Simulation summary

We ran rev-vdW-DF2//r²SCAN+rVV10 on (2,4-dimethylpentadienyl)(ethylcyclopentadienyl)ruthenium adsorbed on amorphous SiO2 with 2.1 OSiMe3 and 2.1 OH per nm² (molecular adsorption, coverage 0.69 nm⁻²) (remark: not checked against measurements; distant slab atoms move, so it may depend on the cell's size; one small patch, and a learned potential made the glass; the surface is metastable, as it has a lower form) and found that its adsorption energy E_ads (negative = exothermic) is -0.71 eV.
When the reaction Ru(cymene)(chd)* → Ru(chd)* + cymene* on Ru(0001) precovered with 0.6 cymene per nm² (1.59 nm² cell, chd: 1,3-cyclohexadiene, cymene: p-cymene) is calculated with rev-vdW-DF2 (remark: this method missed its lab check on clean surfaces' barriers; the barrier may be too high, as the path starts above the reactants' lowest state; any barrier to entering the layer is left out), the apparent activation energy relative to the gas-phase reactant is -0.54 eV.
We ran rev-vdW-DF2 on CH3N on Co(0001) and found that its d(N_ads–Co_surf), shortest is 1.85 Å, its intra-adsorbate C–H bond length is 1.10 Å and its intra-adsorbate C–N bond length is 1.46 Å.
When bond cleavage in MoOBr* yielding MoO* and Br* on the Mo/N-terminated (001) facet of β-phase Mo2N is calculated with optB88-vdW//rev-vdW-DF2 (remark: this method puts whole depositions too far uphill), the reaction energy at infinite separation of the adsorbed species is 0.68 eV.
We ran r²SCAN+rVV10//rev-vdW-DF2 on the dissociation of adsorbed CH3C(CH2)OH into adsorbed CH3C(CH)OH and H on Mo(110) (remark: the same calculation in rev-vdW-DF2 missed its lab check) and found that its activation barrier relative to the adsorbed reactant is 0.45 eV and its apparent activation energy relative to the gas-phase reactant is -1.66 eV.
When HF adsorbed on Al-terminated Al3Ti(110) is calculated with r²SCAN+rVV10//rev-vdW-DF2 (remark: the same calculation in rev-vdW-DF2 missed its lab check on binding energies), the G_ads (harmonic), 10 Pa, 200 °C is 0.61 eV, the G_ads (harmonic), 10 Pa, 300 °C is 0.79 eV and the G_ads (harmonic), 10 Pa, 400 °C is 0.96 eV.
We ran detailed balance with unit sticking on RPBE//rev-vdW-DF2 on CH3 on N/Ti-terminated TiN(100) (remark: the same calculation in rev-vdW-DF2 missed its lab check on binding energies) and found that its log10(k_d/s⁻¹) for desorption at 200 °C is 0.9, its log10(k_d/s⁻¹) for desorption at 300 °C is 3.4 and its log10(k_d/s⁻¹) for desorption at 400 °C is 5.2.
When a Mo atom (in ClMoO2; bonded to 2 O and Cl, and to Si of the surface) of the adsorbed product of the step Si-H* + MoO2Cl2 → Si-MoO2Cl* + HCl on hydrogen-passivated Si(110) surface with one H per outermost Si atom (θ = 0.80 nm⁻²) is calculated with r²SCAN+rVV10 (remark: the product may have lower forms), the bonded Mo–O distance is 1.68 Å, the bonded Mo–Cl distance is 2.26 Å, the adsorbate–surface Mo–Si bond length is 2.57 Å and the vertical offset Δz from the highest non-H atom of the pre-adsorption surface is 2.4 Å.
We ran ωB97M-V/C-PCM//B3LYP-D4 on Ge–Si bond oxidation in GeHF2-SiH3 (SiGe cluster model) by aqueous H2O2 (3 additional explicit water molecules, 1 M etchant, stepwise oxidation) (remark: this method missed its lab check; in ωB97M-V/SMD it lies below a neighboring minimum, so is no barrier from that side) and found that its free energy of TS1 (Si–O formation with H transfer) relative to the isolated reactants at 25 °C is 42.5 kJ mol⁻¹ and its ΔG‡ of the second TS (Ge–Si scission with H transfer, 25 °C) measured from the separated reactants is 46.9 kJ mol⁻¹.
When the gas-phase formation of SiHF3 and AlH2F from SiF4 and AlH3 via ligand exchange is calculated with CCSD(T)//ωB97X-D3(BJ) (remark: not checked against measurements), the 298 K reaction enthalpy is -43.8 kJ mol⁻¹.
We ran DFT-LDA on polar orthorhombic (Pca21) ZrO2 with Gd on 6.25% of the cation sites and compensating vacancies on 1.56% of the O sites ((001) film at +1% biaxial strain, one quasi-random Zr30Gd2O63 cell, uniform polarization reversal through the tetragonal structure) (remark: not checked against measurements) and found that its ferroelectric switching barrier is 26.8 meV per formula unit, its reaction energy of polarization switching, E_final − E_initial, without dopant rearrangement is 14.2 meV per formula unit and its half of the polarisation reversal 2P_s along the c-axis is 47.8 μC/cm².
When gaseous FeCpH(CO) (name: carbonyl(cyclopentadienyl)hydridoiron) is calculated with r²SCAN-D4//ωB97X-D3(BJ) (remark: not checked against measurements), the ionization energy (adiabatic, cation rearranged) is 7.35 eV, the electron affinity (vertical) is 1.06 eV, the adiabatic electron affinity E_ea is 1.34 eV and the vertical detachment energy of the anion is 1.38 eV.